Relaxed structures from a DFT study of the 180° domain wall on (100) in tetragonal Pb0.667Ca0.333TiO3

They can include metastable forms and reference structures, such as a clean host or a free molecule. Learned potentials proposed many of the starting structures, and made any amorphous part.

The alloy with the wall at one place (Ca12O108Pb24Ti36), relaxed in r2SCAN+rVV10:
180
Lattice="8.3183 0 -0.0008 0 7.6898 0 0.0032 -0.0001 34.6044" pbc="T T T"
Pb 8.186 0.018 0
O 5.952 1.704 0.01
O 2.24 2 0.011
O 2.24 5.726 0.011
O 5.952 6.023 0.01
Ca 0.231 3.863 0.09
Pb 4.072 3.863 0.066
O 0.138 1.83 1.734
O 6.593 3.863 1.688
O 0.138 5.897 1.734
O 2.45 0.018 1.807
Ti 1.938 1.905 1.922
Ti 6.053 1.982 1.919
O 2.028 3.863 1.941
Ti 6.053 5.745 1.919
Ti 1.938 5.822 1.922
O 6.199 0.018 2.079
O 4.286 2.212 2.134
O 4.286 5.514 2.135
O 6.529 2.061 3.836
Pb 8.086 3.863 3.809
O 6.53 5.665 3.836
Pb 3.891 0.018 3.858
Pb 7.958 0.018 3.864
O 2.106 1.888 3.855
Ca 3.621 3.863 3.874
O 2.106 5.839 3.856
O 4.284 2.165 5.575
O 4.284 5.561 5.575
O 6.193 0.018 5.652
Ti 6.036 1.972 5.743
Ti 6.036 5.755 5.743
O 2.473 0.018 5.831
Ti 1.908 1.888 5.812
O 2.067 3.863 5.787
O 6.561 3.863 5.838
Ti 1.908 5.838 5.812
O 0.144 1.694 5.981
O 0.144 6.032 5.981
Ca 7.823 0.018 7.687
O 6.215 1.831 7.661
O 2.377 1.898 7.693
Pb 3.838 3.863 7.69
Pb 8.05 3.863 7.676
O 2.377 5.828 7.693
O 6.215 5.895 7.661
Ca 3.871 0.018 7.783
O 0.112 1.7 9.462
O 6.467 3.863 9.549
O 0.111 6.027 9.461
O 2.343 0.018 9.599
O 6.285 0.018 9.638
Ti 1.876 1.895 9.577
Ti 6.043 1.925 9.604
O 2.105 3.863 9.568
Ti 1.876 5.832 9.577
Ti 6.043 5.802 9.604
O 4.27 1.961 9.661
O 4.27 5.765 9.662
Pb 3.872 0.018 11.531
Ca 7.883 0.018 11.53
O 2.106 1.926 11.52
O 6.475 1.953 11.518
Pb 3.742 3.863 11.54
Pb 7.976 3.863 11.518
O 2.105 5.801 11.52
O 6.475 5.773 11.518
O 2.339 0.018 13.39
O 6.261 0.018 13.427
O 4.287 2.038 13.409
O 6.52 3.863 13.45
O 4.287 5.689 13.408
O 0.078 1.658 13.498
Ti 1.826 1.89 13.455
Ti 6.069 1.935 13.454
O 2.04 3.863 13.506
Ti 1.826 5.836 13.455
Ti 6.069 5.791 13.454
O 0.078 6.068 13.5
Pb 3.863 0.018 15.334
Ca 7.841 0.018 15.402
O 2.209 1.791 15.371
O 6.365 1.925 15.387
Pb 3.77 3.862 15.351
O 6.363 5.801 15.387
O 2.211 5.936 15.37
Pb 7.982 3.862 15.461
O 1.976 3.864 17.109
O 6.118 0.018 17.347
O 0.138 1.689 17.278
Ti 1.949 1.913 17.312
Ti 5.977 1.966 17.315
O 4.193 2.136 17.32
O 6.435 3.863 17.324
O 4.193 5.591 17.325
Ti 1.948 5.809 17.311
Ti 5.978 5.758 17.315
O 0.137 6.038 17.274
O 2.424 0.019 17.537
Ca 4.25 0.013 19.204
Pb 8.267 0.014 19.15
O 5.971 1.94 19.238
O 2.138 2.189 19.226
O 2.132 5.542 19.226
O 5.977 5.788 19.238
Pb 0.179 3.86 19.32
Ca 4.232 3.86 19.309
O 2.221 0.019 20.934
O 8.127 1.831 21.02
O 8.128 5.896 21.024
O 5.838 0.018 21.093
Ti 6.321 1.939 21.125
Ti 2.243 1.951 21.142
O 6.156 3.863 21.148
Ti 2.241 5.773 21.142
Ti 6.322 5.783 21.125
O 4.001 2.227 21.241
O 4.001 5.5 21.236
O 1.725 3.863 21.252
Pb 0.217 3.862 23.044
Pb 0.207 0.017 23.126
Pb 4.408 0.017 23.077
O 1.781 1.865 23.051
O 6.104 1.924 23.079
Ca 4.6 3.863 23.079
O 6.102 5.802 23.079
O 1.783 5.862 23.052
O 3.974 2.151 24.824
O 3.974 5.575 24.825
O 1.733 3.863 24.913
O 2.018 0.018 25.041
O 5.854 0.018 24.996
Ti 6.357 1.917 25.014
Ti 2.22 1.955 24.974
O 6.165 3.863 25.029
Ti 2.22 5.771 24.974
Ti 6.357 5.809 25.015
O 8.12 1.706 25.147
O 8.12 6.02 25.146
Ca 0.444 0.018 26.906
O 5.916 1.882 26.923
O 1.969 1.994 26.913
Pb 0.264 3.863 26.921
Pb 4.415 3.863 26.912
O 1.968 5.732 26.913
O 5.917 5.844 26.923
Pb 4.372 0.018 26.977
O 8.162 1.79 28.66
O 6.155 3.863 28.733
O 8.162 5.936 28.66
O 1.925 0.018 28.832
Ti 6.409 1.937 28.828
Ti 6.409 5.789 28.828
O 5.992 0.018 28.901
Ti 2.164 1.961 28.869
O 1.71 3.863 28.93
Ti 2.164 5.765 28.869
O 3.949 2.025 28.967
O 3.949 5.701 28.967
Pb 0.224 0.018 30.743
Pb 4.431 0.018 30.78
O 1.717 1.933 30.792
O 6.254 2.116 30.768
Pb 4.46 3.863 30.752
O 6.254 5.61 30.768
O 1.717 5.793 30.792
Ca 0.302 3.863 30.934
O 6.271 0.018 32.53
O 4 1.731 32.604
O 4.001 5.995 32.604
Ti 2.207 1.927 32.693
Ti 6.36 1.981 32.745
O 2.039 3.863 32.663
Ti 6.36 5.745 32.744
Ti 2.207 5.8 32.693
O 1.758 0.018 32.765
O 5.896 3.863 32.84
O 8.14 2.228 32.919
O 8.14 5.498 32.919
Ca 4.134 0.018 34.515

The alloy with the wall at one place (Ca12O108Pb24Ti36), relaxed in r2SCAN+rVV10:
180
Lattice="8.3183 0 -0.0049 0 7.6898 0 0.0206 0 34.6046" pbc="T T T"
O 2.286 1.941 0.013
O 6.126 2.185 0
O 6.123 5.537 0
O 2.289 5.782 0.013
Ca 4.031 3.864 0.083
Pb 8.081 3.864 0.088
O 6.039 0.017 1.708
O 0.133 1.829 1.798
O 0.134 5.896 1.796
O 2.424 0.017 1.866
Ti 1.94 1.941 1.899
Ti 6.019 1.952 1.916
O 2.104 3.862 1.927
Ti 1.94 5.785 1.899
Ti 6.018 5.774 1.917
O 4.259 2.226 2.012
O 6.536 3.862 2.026
O 4.259 5.498 2.015
O 6.478 1.864 3.826
Pb 8.044 3.862 3.813
O 6.479 5.86 3.826
Pb 3.853 0.017 3.851
Pb 8.054 0.018 3.896
O 2.159 1.921 3.854
Ca 3.661 3.862 3.854
O 2.158 5.804 3.854
O 4.287 2.151 5.6
O 4.287 5.574 5.599
Ti 6.042 1.954 5.749
O 6.529 3.862 5.688
Ti 6.042 5.77 5.749
O 2.408 0.017 5.773
O 6.243 0.017 5.814
Ti 1.904 1.916 5.789
O 2.096 3.862 5.803
Ti 1.904 5.808 5.789
O 0.141 1.705 5.922
O 0.141 6.019 5.922
Ca 7.818 0.017 7.676
O 2.345 1.883 7.698
O 6.293 1.993 7.687
Pb 3.847 3.862 7.686
Pb 7.997 3.862 7.691
O 6.293 5.732 7.687
O 2.345 5.842 7.698
Pb 3.89 0.017 7.753
O 0.1 1.79 9.437
O 0.1 5.934 9.437
O 2.108 3.862 9.512
O 6.338 0.017 9.607
Ti 1.853 1.936 9.602
Ti 6.097 1.96 9.645
Ti 1.853 5.788 9.602
Ti 6.097 5.764 9.645
O 2.27 0.017 9.676
O 4.313 2.024 9.742
O 6.55 3.862 9.705
O 4.313 5.701 9.742
Pb 8.038 0.017 11.512
O 2.01 2.113 11.545
Pb 3.802 3.862 11.527
O 2.01 5.612 11.545
Pb 3.83 0.017 11.556
O 6.545 1.932 11.567
O 6.545 5.793 11.567
Ca 7.958 3.862 11.703
O 1.99 0.018 13.309
O 4.262 1.729 13.381
O 6.222 3.862 13.436
O 4.262 5.995 13.381
O 6.506 0.017 13.54
Ti 6.055 1.924 13.469
Ti 1.901 1.979 13.519
Ti 1.902 5.742 13.519
Ti 6.055 5.798 13.469
O 2.366 3.862 13.615
O 0.122 2.227 13.694
O 0.122 5.497 13.695
Ca 4.128 0.015 15.29
Pb 0.075 0.015 15.378
O 2.31 1.705 15.391
O 6.026 2.002 15.39
Pb 4.191 3.859 15.445
O 6.025 5.724 15.39
O 2.309 6.021 15.391
Ca 8.031 3.86 15.465
O 8.126 1.828 17.111
O 1.669 3.862 17.07
O 8.126 5.896 17.11
O 5.812 0.018 17.185
Ti 6.325 1.902 17.303
Ti 2.21 1.978 17.299
O 6.236 3.862 17.321
Ti 2.209 5.742 17.298
Ti 6.325 5.819 17.302
O 2.066 0.018 17.459
O 3.977 2.212 17.514
O 3.977 5.512 17.514
Pb 0.304 0.016 19.245
Pb 4.371 0.015 19.237
O 6.157 1.887 19.235
O 1.733 2.06 19.217
Pb 0.176 3.861 19.189
O 1.733 5.665 19.216
O 6.156 5.838 19.235
Ca 4.641 3.861 19.253
O 2.07 0.017 21.033
O 3.979 2.164 20.955
O 3.978 5.561 20.955
Ti 2.227 1.97 21.122
Ti 2.227 5.753 21.123
O 5.79 0.017 21.21
Ti 6.354 1.887 21.192
O 1.702 3.862 21.219
O 6.195 3.862 21.167
Ti 6.354 5.837 21.192
O 8.117 1.693 21.357
O 8.118 6.031 21.356
O 2.046 1.831 23.041
O 2.047 5.894 23.041
Ca 0.439 0.017 23.067
O 5.885 1.897 23.073
Pb 0.212 3.861 23.054
Pb 4.424 3.862 23.07
O 5.885 5.827 23.073
Ca 4.391 0.017 23.162
O 8.15 1.698 24.837
O 8.15 6.027 24.837
O 1.794 3.862 24.929
O 6.157 3.862 24.947
O 1.978 0.017 25.018
O 5.918 0.017 24.978
Ti 2.219 1.924 24.982
Ti 6.385 1.894 24.956
O 3.992 1.961 25.04
Ti 2.219 5.801 24.982
O 3.992 5.763 25.04
Ti 6.386 5.831 24.956
Ca 0.379 0.017 26.909
Pb 4.389 0.017 26.91
O 6.155 1.925 26.9
O 1.787 1.953 26.897
Pb 0.286 3.862 26.897
Pb 4.518 3.862 26.918
O 1.787 5.772 26.897
O 6.155 5.799 26.9
O 1.999 0.017 28.806
O 5.922 0.017 28.769
Ti 2.192 1.934 28.833
Ti 6.435 1.89 28.834
O 3.975 2.036 28.788
O 1.742 3.862 28.831
O 3.974 5.688 28.789
Ti 2.192 5.79 28.833
Ti 6.435 5.835 28.834
O 8.183 1.658 28.873
O 6.221 3.862 28.886
O 8.183 6.067 28.873
Pb 4.397 0.017 30.712
O 6.051 1.789 30.75
Pb 4.49 3.863 30.73
O 6.053 5.935 30.75
Ca 0.419 0.018 30.782
O 1.897 1.923 30.766
Pb 0.279 3.863 30.84
O 1.895 5.802 30.766
O 6.283 3.862 32.488
O 8.124 1.689 32.65
O 2.142 0.017 32.73
Ti 6.313 1.915 32.69
Ti 2.283 1.967 32.694
O 4.067 2.133 32.703
O 1.826 3.862 32.701
O 4.067 5.591 32.699
Ti 2.283 5.759 32.694
Ti 6.312 5.812 32.691
O 8.124 6.035 32.652
O 5.839 0.017 32.917
Pb 8.329 0.019 34.526
Ca 4.032 0.02 34.581

The alloy with the wall at one place (Ca12O108Pb24Ti36), relaxed in r2SCAN+rVV10:
180
Lattice="8.3183 0 0 0 7.6898 0 0.0001 0.0001 34.6046" pbc="T T T"
O 2.288 1.935 0.018
O 6.125 2.191 0.005
O 6.124 5.532 0.005
O 2.289 5.788 0.018
Ca 4.033 3.863 0.085
Pb 8.079 3.864 0.091
O 6.04 0.017 1.707
O 0.135 1.83 1.803
O 0.136 5.894 1.802
O 2.425 0.017 1.876
Ti 1.942 1.941 1.902
Ti 6.021 1.951 1.918
O 2.109 3.862 1.928
Ti 1.942 5.784 1.902
Ti 6.021 5.774 1.918
O 4.261 2.223 2.018
O 6.536 3.862 2.035
O 4.261 5.5 2.019
Pb 3.859 0.018 3.848
O 6.484 1.858 3.828
Pb 8.052 3.863 3.814
O 6.484 5.866 3.828
Pb 8.061 0.018 3.903
O 2.16 1.924 3.861
Ca 3.664 3.862 3.854
O 2.159 5.8 3.861
O 4.287 2.157 5.597
O 4.287 5.566 5.597
Ti 6.04 1.959 5.745
O 6.535 3.862 5.678
Ti 6.04 5.766 5.745
O 2.421 0.017 5.776
O 6.237 0.017 5.82
Ti 1.917 1.915 5.794
O 2.096 3.862 5.818
Ti 1.917 5.811 5.794
O 0.152 1.702 5.932
O 0.153 6.021 5.933
Ca 7.805 0.018 7.667
O 2.368 1.875 7.71
O 6.287 2.009 7.684
Pb 3.842 3.864 7.704
Pb 8.037 3.865 7.669
O 6.288 5.714 7.684
O 2.368 5.848 7.71
Pb 3.902 0.019 7.754
O 0.106 1.681 9.395
O 0.106 6.042 9.395
O 1.993 3.861 9.523
O 6.241 0.017 9.606
Ti 1.858 1.919 9.619
Ti 6.141 1.986 9.638
Ti 6.141 5.741 9.639
Ti 1.859 5.809 9.619
O 2.377 0.017 9.737
O 6.669 3.862 9.704
O 4.337 2.117 9.787
O 4.337 5.605 9.786
Pb 4.25 0.022 11.509
Pb 8.198 0.021 11.494
O 1.794 2.096 11.546
O 1.798 5.624 11.546
O 6.489 1.948 11.558
Pb 4.005 3.867 11.582
O 6.487 5.774 11.558
Ca 8.303 3.865 11.674
O 1.681 0.016 13.394
O 3.95 1.69 13.369
O 5.866 3.862 13.415
O 3.951 6.033 13.369
O 6.282 0.017 13.508
Ti 2.155 1.916 13.464
Ti 6.401 1.987 13.506
Ti 6.402 5.74 13.505
Ti 2.154 5.815 13.464
O 2.098 3.861 13.572
O 8.162 2.271 13.674
O 8.162 5.452 13.672
Ca 4.513 0.018 15.28
Pb 0.257 0.019 15.447
O 2.008 1.847 15.404
O 5.876 1.951 15.372
Ca 0.43 3.863 15.42
Pb 4.351 3.864 15.404
O 5.876 5.773 15.372
O 2.008 5.873 15.404
O 8.116 2.059 17.112
O 8.117 5.665 17.113
O 6.026 0.017 17.234
Ti 2.228 1.944 17.326
Ti 6.342 1.952 17.28
O 1.897 3.862 17.288
O 5.97 3.862 17.314
Ti 2.227 5.78 17.326
Ti 6.343 5.774 17.28
O 1.864 0.017 17.374
O 3.992 1.972 17.447
O 3.992 5.752 17.447
Pb 4.431 0.017 19.214
O 6.151 1.929 19.232
O 1.744 1.974 19.234
Pb 0.204 3.862 19.172
O 1.744 5.749 19.234
O 6.151 5.794 19.232
Pb 0.253 0.017 19.288
Ca 4.612 3.862 19.266
O 3.987 2.156 20.977
O 3.987 5.568 20.977
O 2.076 0.017 21.125
Ti 2.234 1.961 21.131
Ti 2.234 5.763 21.131
O 5.815 0.017 21.191
Ti 6.358 1.898 21.186
O 1.719 3.862 21.166
O 6.186 3.862 21.187
Ti 6.358 5.826 21.186
O 8.122 1.692 21.346
O 8.122 6.032 21.347
Pb 0.255 3.862 23.049
Ca 0.442 0.017 23.071
O 2.01 1.895 23.053
O 5.904 1.884 23.075
Pb 4.438 3.862 23.075
O 2.01 5.829 23.053
O 5.903 5.839 23.075
Ca 4.416 0.017 23.151
O 8.154 1.685 24.867
O 6.167 3.862 24.948
O 8.154 6.038 24.867
O 1.995 0.017 24.984
O 5.916 0.017 24.991
Ti 2.222 1.926 24.989
Ti 6.391 1.894 24.959
O 3.995 1.966 25.033
O 1.792 3.862 24.971
Ti 2.222 5.798 24.989
O 3.995 5.758 25.032
Ti 6.391 5.831 24.959
Ca 0.377 0.017 26.907
Pb 4.392 0.018 26.909
O 1.795 1.934 26.904
O 6.147 1.931 26.905
Pb 0.288 3.862 26.902
Pb 4.521 3.862 26.919
O 1.795 5.79 26.904
O 6.147 5.792 26.905
O 1.999 0.017 28.827
O 5.923 0.017 28.77
Ti 2.194 1.933 28.837
Ti 6.435 1.89 28.836
O 3.977 2.034 28.799
O 1.747 3.862 28.828
O 3.976 5.689 28.8
Ti 2.194 5.792 28.837
Ti 6.435 5.834 28.836
O 8.183 1.659 28.878
O 6.22 3.862 28.897
O 8.183 6.065 28.878
Pb 4.397 0.018 30.711
Pb 4.491 3.863 30.731
Ca 0.419 0.018 30.784
O 6.055 1.784 30.755
O 1.894 1.929 30.772
Pb 0.281 3.863 30.842
O 1.893 5.795 30.772
O 6.056 5.939 30.755
O 6.285 3.862 32.49
O 2.14 0.017 32.73
O 8.125 1.69 32.662
Ti 6.313 1.914 32.692
Ti 2.283 1.967 32.697
O 4.068 2.131 32.706
O 1.827 3.862 32.712
O 4.068 5.592 32.705
Ti 2.284 5.758 32.697
Ti 6.312 5.812 32.693
O 8.125 6.034 32.663
O 5.842 0.017 32.927
Pb 8.313 0.019 34.531
Ca 4.011 0.019 34.584

The alloy with the wall at one place (Ca12O108Pb24Ti36), relaxed in r2SCAN+rVV10:
180
Lattice="8.3183 0 0 0 7.6898 0 0.0001 0.0001 34.6046" pbc="T T T"
O 2.283 1.944 0.012
O 6.12 2.189 -0.001
O 6.116 5.535 -0.001
O 2.287 5.782 0.012
Ca 4.034 3.866 0.074
Pb 8.079 3.866 0.09
O 6.035 0.018 1.709
O 0.134 1.829 1.8
O 0.134 5.898 1.797
O 2.429 0.019 1.859
Ti 1.941 1.941 1.895
Ti 6.013 1.955 1.913
O 2.098 3.864 1.938
Ti 1.942 5.788 1.894
Ti 6.012 5.774 1.913
O 4.255 2.229 2.008
O 6.533 3.864 2.023
O 4.255 5.497 2.012
O 6.47 1.871 3.824
Pb 8.042 3.864 3.815
O 6.471 5.856 3.824
Pb 3.845 0.019 3.854
Pb 8.05 0.019 3.89
O 2.17 1.903 3.853
Ca 3.664 3.864 3.851
O 2.169 5.824 3.853
O 4.293 2.152 5.622
O 4.293 5.576 5.621
Ti 6.053 1.953 5.747
O 6.534 3.864 5.7
Ti 6.053 5.775 5.747
O 2.392 0.019 5.805
O 6.255 0.019 5.807
Ti 1.899 1.924 5.783
O 2.098 3.864 5.76
Ti 1.899 5.804 5.783
O 0.137 1.711 5.9
O 0.137 6.016 5.901
Ca 7.837 0.019 7.674
O 2.308 1.947 7.701
O 6.339 1.98 7.683
Pb 3.86 3.864 7.668
Pb 7.997 3.864 7.705
O 6.339 5.747 7.683
O 2.308 5.781 7.701
Pb 3.881 0.018 7.751
O 0.114 1.854 9.532
O 0.114 5.873 9.531
O 2.269 0.019 9.584
O 6.385 0.019 9.598
Ti 1.88 1.932 9.612
Ti 6.085 1.952 9.635
Ti 1.88 5.795 9.612
Ti 6.084 5.776 9.635
O 4.304 1.986 9.668
O 2.153 3.864 9.664
O 6.497 3.864 9.678
O 4.304 5.742 9.669
Pb 7.998 0.019 11.525
Pb 3.848 3.863 11.496
Pb 3.817 0.019 11.589
O 2.183 1.921 11.551
O 6.437 1.94 11.566
O 2.183 5.807 11.551
O 6.437 5.787 11.566
Ca 7.862 3.864 11.668
O 2.401 3.864 13.41
O 6.556 0.019 13.472
Ti 6.047 1.921 13.5
Ti 1.87 1.984 13.488
O 0.119 2.258 13.498
O 6.203 3.864 13.489
O 0.119 5.469 13.499
Ti 1.871 5.743 13.489
Ti 6.046 5.807 13.499
O 2.031 0.019 13.563
O 4.281 1.709 13.569
O 4.28 6.019 13.569
Ca 3.646 0.018 15.396
Pb 8.052 0.018 15.424
O 6.424 1.921 15.395
O 2.226 2.064 15.399
Pb 3.902 3.862 15.4
Ca 7.859 3.864 15.385
O 2.227 5.663 15.399
O 6.424 5.806 15.395
O 1.972 0.018 17.161
O 0.138 2.267 17.224
O 0.139 5.46 17.224
O 6.55 0.018 17.344
O 4.256 1.691 17.254
Ti 6.039 1.904 17.298
Ti 1.925 1.992 17.312
O 6.08 3.863 17.284
Ti 1.926 5.736 17.313
Ti 6.038 5.824 17.298
O 4.255 6.036 17.255
O 2.511 3.863 17.551
O 6.209 2.035 19.229
Pb 8.189 3.864 19.166
O 6.209 5.692 19.229
Pb 0.073 0.019 19.267
Pb 4.07 0.021 19.284
O 1.933 1.745 19.253
Ca 4.425 3.864 19.253
O 1.933 5.98 19.252
O 4.014 2.211 20.989
O 4.015 5.516 20.99
O 5.775 0.019 21.119
Ti 2.243 1.98 21.135
O 1.723 3.864 21.055
Ti 2.244 5.749 21.136
Ti 6.342 1.884 21.185
O 6.261 3.863 21.233
Ti 6.341 5.845 21.185
O 8.127 1.619 21.279
O 8.127 6.108 21.28
O 2.304 0.018 21.375
Pb 0.283 3.865 23.04
Ca 0.46 0.02 23.066
Ca 4.374 0.02 23.135
O 5.928 1.844 23.07
O 1.935 2.029 23.061
Pb 4.465 3.865 23.085
O 1.935 5.697 23.061
O 5.928 5.883 23.07
O 2.056 0.018 24.872
O 8.151 1.646 24.901
O 6.192 3.863 24.927
O 8.15 6.081 24.901
O 5.882 0.019 25.015
Ti 2.213 1.937 24.988
Ti 6.392 1.885 24.96
O 3.988 2 25.004
O 1.762 3.863 25.042
O 3.988 5.726 25.005
Ti 2.214 5.79 24.988
Ti 6.392 5.843 24.96
Ca 0.348 0.019 26.907
Pb 4.375 0.02 26.906
O 1.8 1.89 26.898
O 6.126 1.947 26.902
Pb 0.274 3.864 26.908
Pb 4.512 3.864 26.909
O 1.8 5.837 26.899
O 6.126 5.779 26.902
O 5.917 0.019 28.752
Ti 2.188 1.93 28.832
Ti 6.423 1.893 28.832
O 3.971 2.031 28.801
O 1.75 3.864 28.802
O 3.971 5.695 28.802
Ti 2.189 5.798 28.832
Ti 6.423 5.834 28.832
O 1.99 0.018 28.854
O 8.173 1.663 28.864
O 6.209 3.863 28.902
O 8.172 6.064 28.863
Pb 4.39 0.02 30.707
O 6.054 1.779 30.75
Pb 4.481 3.865 30.727
Ca 0.412 0.019 30.781
O 1.882 1.941 30.768
Pb 0.276 3.865 30.836
O 1.881 5.786 30.768
O 6.055 5.947 30.75
O 6.277 3.863 32.483
O 2.133 0.019 32.722
O 8.121 1.693 32.659
Ti 6.309 1.916 32.687
Ti 2.275 1.97 32.691
O 4.061 2.131 32.698
O 1.818 3.864 32.709
O 4.061 5.595 32.695
Ti 2.276 5.759 32.691
Ti 6.308 5.814 32.687
O 8.12 6.034 32.661
O 5.839 0.019 32.924
Pb 8.301 0.022 34.529
Ca 4.007 0.023 34.576

The alloy with the wall at one place (Ca12O108Pb24Ti36), relaxed in r2SCAN+rVV10:
180
Lattice="8.3183 0 0 0 7.6898 0 0.0001 0.0001 34.6046" pbc="T T T"
O 2.287 1.94 0.014
O 6.124 2.197 -0.001
O 6.122 5.527 -0.001
O 2.29 5.785 0.014
Ca 4.031 3.865 0.082
Pb 8.079 3.865 0.092
O 6.039 0.018 1.702
O 0.133 1.83 1.798
O 0.133 5.896 1.796
O 2.426 0.018 1.864
Ti 1.939 1.94 1.896
Ti 6.017 1.954 1.914
O 2.102 3.863 1.932
Ti 1.94 5.787 1.896
Ti 6.016 5.773 1.914
O 4.258 2.227 2.011
O 6.535 3.863 2.028
O 4.258 5.499 2.013
O 6.475 1.867 3.824
Pb 8.044 3.863 3.817
O 6.475 5.859 3.824
Pb 3.847 0.019 3.852
Pb 8.053 0.018 3.896
O 2.165 1.91 3.852
Ca 3.663 3.863 3.851
O 2.164 5.816 3.852
O 4.291 2.152 5.61
O 4.291 5.574 5.609
Ti 6.048 1.953 5.746
O 6.531 3.863 5.694
Ti 6.048 5.774 5.746
O 2.397 0.018 5.793
O 6.25 0.018 5.808
Ti 1.9 1.922 5.783
O 2.096 3.863 5.772
Ti 1.9 5.805 5.783
O 0.137 1.709 5.909
O 0.137 6.018 5.909
Pb 3.884 0.018 7.749
Ca 7.827 0.018 7.679
O 2.324 1.927 7.696
O 6.318 1.983 7.682
Pb 3.856 3.863 7.672
Pb 7.996 3.863 7.7
O 6.318 5.743 7.682
O 2.324 5.799 7.696
O 0.107 1.823 9.487
O 0.107 5.903 9.487
O 2.276 0.018 9.605
O 6.36 0.018 9.606
Ti 1.869 1.932 9.603
Ti 6.084 1.957 9.636
O 2.128 3.863 9.615
Ti 1.869 5.794 9.603
Ti 6.084 5.77 9.636
O 4.304 2.004 9.691
O 6.519 3.863 9.681
O 4.304 5.722 9.691
Pb 8.001 0.018 11.516
O 2.125 1.974 11.544
Pb 3.819 3.863 11.507
O 2.125 5.752 11.544
Pb 3.804 0.018 11.576
O 6.472 1.948 11.564
O 6.472 5.778 11.564
Ca 7.889 3.863 11.682
O 2.043 0.018 13.49
O 6.544 0.018 13.463
O 4.276 1.719 13.494
Ti 6.043 1.925 13.484
Ti 1.864 1.974 13.497
O 2.376 3.863 13.469
O 6.218 3.863 13.491
Ti 1.864 5.753 13.497
Ti 6.043 5.801 13.484
O 4.276 6.007 13.494
O 0.11 2.245 13.558
O 0.11 5.482 13.559
Ca 3.698 0.018 15.338
Pb 7.997 0.018 15.433
O 6.336 1.894 15.398
O 2.296 1.957 15.382
Pb 3.875 3.863 15.41
Ca 7.844 3.863 15.387
O 2.297 5.769 15.382
O 6.336 5.832 15.398
O 2.179 0.018 17.245
O 0.123 2.101 17.163
O 0.123 5.625 17.162
Ti 1.892 1.954 17.295
Ti 6.04 1.953 17.316
O 2.315 3.863 17.336
O 6.316 3.863 17.265
Ti 1.892 5.773 17.295
Ti 6.04 5.773 17.316
O 6.429 0.018 17.363
O 4.268 1.904 17.374
O 4.268 5.822 17.374
Pb 3.824 0.021 19.206
O 2.124 1.916 19.239
O 6.489 2.025 19.229
Pb 8.053 3.864 19.178
O 6.489 5.701 19.229
O 2.123 5.808 19.239
Pb 7.963 0.02 19.287
Ca 3.648 3.864 19.269
O 6.196 0.018 20.993
O 4.262 2.203 20.963
O 4.261 5.522 20.962
Ti 6.021 1.969 21.147
Ti 6.019 5.761 21.146
O 2.469 0.018 21.238
Ti 1.919 1.895 21.197
O 2.011 3.862 21.164
Ti 1.921 5.836 21.196
O 6.523 3.863 21.297
O 0.13 1.706 21.387
O 0.131 6.02 21.391
O 6.021 1.689 23.047
Pb 0.004 3.87 23.04
Pb 4.037 3.868 23.041
O 6.018 6.034 23.047
Ca 7.954 0.021 23.051
O 2.317 1.949 23.07
O 2.319 5.773 23.07
Ca 4.082 0.024 23.201
O 8.149 1.737 24.824
O 6.205 3.863 24.82
O 8.148 5.988 24.82
O 2.018 0.018 24.956
Ti 2.22 1.92 24.996
Ti 6.352 1.924 24.966
O 1.853 3.863 24.999
Ti 2.221 5.81 24.997
Ti 6.35 5.807 24.966
O 5.997 0.018 25.098
O 4.027 1.952 25.088
O 4.027 5.772 25.089
Ca 0.342 0.02 26.899
Pb 4.378 0.022 26.914
O 1.775 1.907 26.906
O 6.175 2.018 26.91
Pb 0.286 3.864 26.883
O 6.177 5.705 26.91
O 1.773 5.818 26.906
Pb 4.48 3.865 26.951
O 5.946 0.018 28.721
O 1.994 0.018 28.841
Ti 2.181 1.931 28.837
Ti 6.439 1.899 28.838
O 3.97 2.036 28.785
O 1.749 3.863 28.811
O 3.97 5.689 28.785
Ti 2.181 5.797 28.837
Ti 6.439 5.828 28.838
O 8.187 1.666 28.888
O 8.187 6.06 28.889
O 6.219 3.863 28.95
Pb 4.392 0.019 30.706
Pb 4.484 3.864 30.736
Ca 0.415 0.019 30.789
O 6.051 1.76 30.753
O 1.894 1.935 30.771
Pb 0.277 3.864 30.841
O 1.894 5.791 30.771
O 6.051 5.965 30.753
O 6.28 3.863 32.471
O 2.138 0.018 32.725
O 8.122 1.693 32.658
Ti 6.31 1.914 32.689
Ti 2.282 1.968 32.695
O 4.068 2.129 32.702
O 1.829 3.863 32.713
O 4.068 5.597 32.7
Ti 2.282 5.759 32.695
Ti 6.309 5.815 32.689
O 8.122 6.033 32.659
O 5.842 0.018 32.936
Pb 8.299 0.02 34.531
Ca 4.006 0.021 34.581
